{"compound": "formation of Ni(SiHCl2)Cl from NiCl2 and SiHCl via gas-phase insertion", "method": "ωB97X-D3(BJ)", "remark": "an atom bridges the metal and another atom in the product", "r_Ni–Cl (broken bond, product geometry) [angstrom]": 3.59, "Ni-Cl Mayer BO (cleaved bond, product)": 0.03, "length of the newly formed Ni–Si bond in the product [angstrom]": 2.07, "Mayer bond index for the Ni-Si bond formed in the product": 1.06, "length of the newly formed Si–Cl bond in the product [angstrom]": 2.02, "Mayer bond index for the Si-Cl bond formed in the product": 1.23}
{"compound": "RuO4 adsorbed on chlorinated rutile TiO2(110), with 2.6 terminal Cl and 2.6 bridging Cl per nm²", "system": "coverage 0.87 per nm², intact", "method": "RPBE-D3//r2SCAN+rVV10", "remark": "not checked against measurements; depends on the slab's thickness", "adsorbate binding energy Eb (more negative = stronger binding) [eV]": -0.94}
{"compound": "the reaction CH3CHCH3* → CH3CHCH2* + H* on Al/Cu-terminated θ-CuAl2(101)", "method": "harmonic transition-state theory on rev-vdW-DF2", "remark": "this method missed its lab check on barriers", "log₁₀ of the forward rate constant kf (s⁻¹) at 200 °C": -0.7, "log₁₀ of the forward rate constant kf (s⁻¹) at 300 °C": 1.7, "log₁₀ of the forward rate constant kf (s⁻¹) at 400 °C": 3.4, "log10 of the backward rate constant in site⁻¹ s⁻¹ at 300 °C and unit coverages": 7.0}
{"compound": "polar orthorhombic HfO2", "space_group": "#29", "system": "Al_Hf–N_O, charge +3, spin 1/2, on the O site with 3 Hf at a mean 2.10 Å, about C1 symmetry, nucleus: Hf with 7 O at 2.06 to 2.29 Å, 3.08 Å from the atom with the most spin", "method": "DD-PBE0 on HSE06 geometries", "remark": "the electron may be partly the host's own; the isotropic part lacks core polarization", "A_iso(¹⁷⁷Hf) [MHz]": 20.7, "axial part (A∥ − A_iso)/2 of the ¹⁷⁷Hf hyperfine tensor [MHz]": 2.89}
{"compound": "m-O2Zr", "system": "Pt_Zr, overall spin moment 1 μB when the defect charge is -3, 0 μB when it is -4, metastable arrangement when it is -4", "method": "r²SCAN", "remark": "one charge is never the lowest (negative U); it has rearranged away from the named sites; from an extrapolated curve; such values missed their lab check", "Franck–Condon energy EFC in final charge state -4, from the ground-state geometry of initial charge state -3 [eV]": 1.37, "Huang-Rhys parameter for charge state -4, from the relaxed geometry of charge state -3": 65}
{"compound": "a free-standing (001) film of 6 cation layers cut from antipolar orthorhombic (Pbca) Hf0.5Zr0.5O2", "system": "indexed on a 10.0 × 5.2 × 5.1 Å cell, Hf and Zr in alternate planes, with 5 H2O taken up on each face per 53 Å² cell", "method": "one-shot HSE06 on r2SCAN+rVV10 orbitals and geometries", "remark": "the same calculation in r2SCAN+rVV10 missed its lab check; the bare film is only metastable", "adsorption energy per H2O relative to the bare film (negative if favorable) [eV]": -1.312}
{"compound": "P migration toward the Si-terminated (011) face of PtSi from below", "system": "b < a < c setting, P coverage 1.3 nm⁻², lowest-energy site ≤ 2.37 Å deep → lowest-energy surface site", "method": "r2SCAN+rVV10 + harmonic transition-state theory on rescaled rev-vdW-DF2 geometries and vibrations", "remark": "not checked against measurements; metastable, as a structure with a displaced host atom lies over 1 eV lower; the saddle leads to a state with a displaced host atom", "base-10 logarithm of the rate constant in s⁻¹ at 200 °C": 9.1, "base-10 logarithm of the rate constant in s⁻¹ at 300 °C": 9.7, "base-10 logarithm of the rate constant in s⁻¹ at 400 °C": 10.2}
{"compound": "single F atom on free-standing single-layer 1H-WSe2 with a monovacancy in the upper Se plane", "system": "landed via the lower side", "method": "r2SCAN+rVV10", "perpendicular height above the median plane of the sheet [angstrom]": -3.49, "AIM atomic charge q(F) [e]": -0.60, "PAW-sphere magnetic moment of F [Bohr magnetons]": 0.24, "minimum F(guest)–Se(sheet) distance [angstrom]": 2.02, "largest sheet-atom displacement [angstrom]": 0.06, "total magnetic moment [Bohr magnetons]": 1}
{"compound": "α-cristobalite SiO2(101) with 4.9 single silanols per nm²", "system": "band of the Si-O stretch of OH bonded to Hf and Si (one mode per cell) at the reacting site after the step O-HfI3* + H2S → O-HfI2(SH)* + HI (earlier: HfI4 binds at O-H and loses I as HI), 1.6 nm² cell", "method": "r2SCAN+rVV10", "remark": "not checked against measurements; the product may have lower forms", "infrared intensity per cell for polarization perpendicular to the surface [km/mol]": 59}
{"compound": "bare Ru(0001)", "system": "surface Ru atom (bonded to 9 Ru, and to 2 C of the adsorbate; 0.1 Å above the adsorbate-free surface's top heavy atom; one of 2 alike) beside intact adsorbed CpH, coverage 0.99 per nm²", "method": "RPBE ΔSCF on r2SCAN+rVV10 geometries", "remark": "its lab check passed, but had no case like this", "Ru 3d5/2 BE (vs. EF, one-point calibration to experiment) [eV]": 279.74, "EB(Ru 3d5/2) − EB(substrate Ru 3d5/2) [eV]": -0.26}
{"compound": "Si2Ti", "space_group": "#63", "system": "N_i–Va_Ti", "method": "r²SCAN", "defect relaxation volume (216-site supercell) [Å³]": -1.1, "separation between the defect atom and its nearest Si neighbour [angstrom]": 1.79, "d(N–vac) [angstrom]": 1.52, "QTAIM charge of the N defect atom [e]": -2.33}
{"compound": "α-Al2O3", "space_group": "R-3c", "system": "Hg on Al's site, net spin 0 μB at charge -1 and 1 μB at charge -2", "method": "r²SCAN", "remark": "such values missed their lab check", "Franck–Condon energy EFC in final charge state -1, from the ground-state geometry of initial charge state -2 [eV]": 1.34, "Huang-Rhys parameter for charge state -1, from the relaxed geometry of charge state -2": 26, "energy of the effective phonon mode at charge -1, 1D configuration coordinate for the -1/-2 transition [meV]": 43, "energy of the effective phonon mode at charge -2, 1D configuration coordinate for the -1/-2 transition [meV]": 40, "emission FWHM at 0 K for hole capture in charge state -2 [eV]": 0.67}
{"compound": "Nb(110) with 3.3 F/nm² on the terrace", "system": "etch step *NbF + *F → NbF2(g) (the Nb is an adatom, and takes F from the terrace), in-plane supercell area: 1.23 nm2", "method": "transition-state theory on RPBE//r2SCAN+rVV10", "remark": "not checked against measurements; a higher saddle may lie on the way; the products lie above the transition state", "log10(k/s⁻¹) for barrier crossing at 25 °C": 7.4, "log10(k/s⁻¹) for barrier crossing at 250 °C": 9.8, "log10(k/s⁻¹) for barrier crossing at 600 °C": 11.1}
{"compound": "(Mg, Hf) co-doped layered hexagonal AlN with 16.7% Mg and 16.7% Hf on the cation sites, layers held flat", "system": "lattice-matched in plane to wurtzite (0001), biaxially strained by -2%, one SQS supercell (Al32Mg8Hf8N48)", "method": "r2SCAN+rVV10", "remark": "the same calculation in HSE06 missed its lab check", "computed band gap (counting any defect levels) [eV]": 1.3}
{"compound": "AlN(10-10) surface with each top-layer Al capped by one OH and each top-layer N by one H", "system": "band of the N-H stretch of hydrogen-bonded NH bonded to three Al (one mode per cell) at the reacting site after the step O-H* + HfCl4 → O-HfCl3* + HCl, slab model with a cell area of 0.9 nm²", "method": "rev-vdW-DF2", "remark": "the product may have lower forms", "average length of the stretching bonds [angstrom]": 1.042}
{"compound": "a-InZnO (In:Zn = 2:1)", "system": "O atom (bonded to 1 In and 3 Zn at 1.94 to 2.23 Å), undefected host, quenched structure no. 6", "method": "r²SCAN", "remark": "such values missed their lab check; a learned potential made the glass", "electric quadrupole coupling constant C_Q of the O-17 nucleus [MHz]": -2.25, "ηQ": 0.63}
{"compound": "monoclinic (P21/c) Hf0.5Zr0.5O2 with Be on 3.12% of the cation sites and compensating vacancies on 1.56% of the O sites", "system": "clamped to the polar phase's (111) plane at -2% biaxial strain, in its own lowest orientation, one quasi-random Zr16Hf15BeO63 cell", "method": "LDA", "remark": "not checked against measurements; the monoclinic phase is strongly distorted", "computed band gap (counting any defect levels) [eV]": 4.0}
{"compound": "pristine Mo(110)", "system": "band of the scissor of CH2 bonded to C and Ru (mixed with the C-C stretch of CH2 bonded to C and Ru; 2 modes per cell) at the reacting site after the step Ru(dmbd)(CO)3 → Ru(dmbd)(CO)2* + CO* (dmbd = 2,3-dimethylbutadiene), slab model with a cell area of 1.1 nm²", "method": "r2SCAN+rVV10", "remark": "the product may have lower forms", "contrib. of named motion to band [%]": 68}
{"compound": "a-InZnO (In:Zn = 1:2)", "system": "O atom (bonded to 1 In and 3 Zn at 1.96 to 2.20 Å), undefected host, quenched structure no. 4", "method": "r²SCAN", "remark": "such values missed their lab check; a learned potential made the glass", "electric quadrupole coupling constant C_Q of the O-17 nucleus [MHz]": -2.33, "ηQ": 0.53}
{"compound": "magnesium- and silicon-codoped wurtzite GaN, with 8.33% and 8.33% of cation sites occupied, respectively", "system": "(0001) layer under equibiaxial strain of -2%, one Ga40Mg4Si4N48 special quasi-random cell, domain-wall-free polarity inversion through the h-BN-like layered structure", "method": "LDA", "remark": "the same calculation in r2SCAN+rVV10 missed its lab check; real films switch at far lower fields", "intrinsic Ec from the steepest slope of the path (forward) [MV/cm]": 52.3, "backward-switching intrinsic Ec, from the steepest gradient of the energy–polarization path [MV/cm]": 51.7}
{"compound": "hydroxylated wurtzite ZnO(0001), with 5.6 bridging OH per nm²", "system": "surface Zn atom (bonded to 3 O, and to Cl of the adsorbate; 1.3 Å below the adsorbate-free surface's top heavy atom) beside the adsorbed product of the step O-SnCl3* + H2O → O-SnCl2(OH)* + HCl (earlier: SnCl4 binds at O-H and loses Cl as HCl), coverage 0.92 per nm²", "method": "r2SCAN on r2SCAN+rVV10 geometries", "remark": "the slab has an unscreened polarization field; the product may have lower forms", "Bader charge on Zn in the ground state [e]": 1.24, "Bader charge of Zn with the core hole (hole charge included) [e]": 1.82}